* RuNiCu [P3m1]: LDA average DOS within approximately ±0.2 eV of the Fermi level 1.200 states/eV per atom, average vF 2.954 10⁵ m/s
* rhombohedral Sb [R-3m]: PBE (remark: doubtful) average DOS within approximately ±0.2 eV of the Fermi level 0.058 states/eV per atom
* BaCdPb2 [Amm2]: PBE average DOS within approximately ±0.2 eV of the Fermi level 0.416 states/eV per atom, average vF 5.768 10⁵ m/s
* CoNi3 [R-3m]: PBEsol average DOS within approximately ±0.2 eV of the Fermi level 1.234 states/eV per atom, average vF 2.913 10⁵ m/s, spin polarization near the Fermi level -73.55 %, maximum spin magnetic moment on a single atom 1.637 μB [experiment: CoNi3 (Fm-3m): ordered moment = 1.9 μB (for Co, neutron diffraction)]
* TiNbSi4 [F222], -3.6% biaxial strain in the (010) plane: r²SCAN average DOS within approximately ±0.2 eV of the Fermi level 0.244 states/eV per atom, E_strained − E_unstrained 64.75 meV atom⁻¹, mean in-plane normal stress in the tension-positive convention -21.48 GPa
* ordered W0.5Mo0.5Te2, nanosheet, strained +4% along both in-plane axes: revPBE (remark: doubtful) average DOS within approximately ±0.2 eV of the Fermi level 0.200 states/eV per atom
* CuAl3 [Pm-3m]: PBEsol average DOS within approximately ±0.2 eV of the Fermi level 0.351 states/eV per atom, shear modulus (VRH average) 46.73 GPa, Young's modulus E in the Hill approximation 123.0 GPa, relative energy vs. the Cmmm polymorph 5.27 meV atom⁻¹, Poisson's ratio (Voigt–Reuss–Hill average) 0.316, vL (polycrystal) 6.506 km s⁻¹
* GeSiCSn [P3m1]: PBE average DOS within approximately ±0.2 eV of the Fermi level 0.066 states/eV per atom
* MoC [F-43m]: LDA average DOS within approximately ±0.2 eV of the Fermi level 0.584 states/eV per atom, average vF 3.998 10⁵ m/s
* GaBSb2 [R3m], pressure: 3 GPa: PBEsol average DOS within approximately ±0.2 eV of the Fermi level 0.081 states/eV per atom
* SnSSe, sheet, on the lattice of WSSe: LDA average DOS within approximately ±0.2 eV of the Fermi level 0.587 states/eV per atom
* Fe2CoPd [P4/mmm], +1.6% uniaxial strain along [100]: PBE average DOS within approximately ±0.2 eV of the Fermi level 0.707 states/eV per atom, average vF 3.365 10⁵ m/s, spin polarization near the Fermi level -60.01 %, maximum spin magnetic moment on a single atom 2.884 μB, E_strained − E_unstrained 1.579 meV atom⁻¹, uniaxial stress (tension positive) 2.685 GPa
* ZrReSe4 [P-6m2]: LDA average DOS within approximately ±0.2 eV of the Fermi level 0.625 states/eV per atom
* NbMoN2 [P-3m1], +3% equibiaxial strain in (11-20), other strain components zero: WC average DOS within approximately ±0.2 eV of the Fermi level 0.437 states/eV per atom
* Si2Mo2CN [Cmmm]: PW91 average DOS within approximately ±0.2 eV of the Fermi level 0.555 states/eV per atom
* TiNbMo2 [Imm2], -2.25% biaxial strain in the (001) plane: r²SCAN average DOS within approximately ±0.2 eV of the Fermi level 0.734 states/eV per atom
* ordered W0.5Mo0.5 [Cmmm], (001) plane strained biaxially by +1%: PBE (remark: doubtful: the k-mesh, or the interpolation on it, may be too coarse) average DOS within approximately ±0.2 eV of the Fermi level 0.551 states/eV per atom
* ZrTiInN [P-6m2], (0001) plane strained biaxially by -2.25%: rSCAN average DOS within approximately ±0.2 eV of the Fermi level 0.441 states/eV per atom
* AuAg2 [I4/mmm], keeping the AuCu2 lattice: PBE average DOS within approximately ±0.2 eV of the Fermi level 0.225 states/eV per atom, average vF 13.73 10⁵ m/s
* Ta [Fm-3m]: r²SCAN average DOS within approximately ±0.2 eV of the Fermi level 1.106 states/eV per atom, average vF 5.820 10⁵ m/s, E − E_bcc 236.8 meV atom⁻¹
* NaSnP [P4/nmm], keeping the NaZnP lattice: r²SCAN average DOS within approximately ±0.2 eV of the Fermi level 0.660 states/eV per atom
* RhO2, nanosheet, strained +2% along both in-plane axes: r²SCAN average DOS within approximately ±0.2 eV of the Fermi level 0.982 states/eV per atom
* HfSeTe [P3m1], +3% uniaxial strain parallel to [1-100]: PBE average DOS within approximately ±0.2 eV of the Fermi level 0.163 states/eV per atom, average vF 3.701 10⁵ m/s
* RuMnAl2 [P4/mmm]: LDA average DOS within approximately ±0.2 eV of the Fermi level 0.644 states/eV per atom, average vF 3.660 10⁵ m/s, spin polarization near the Fermi level -49.85 %, maximum spin magnetic moment on a single atom 2.147 μB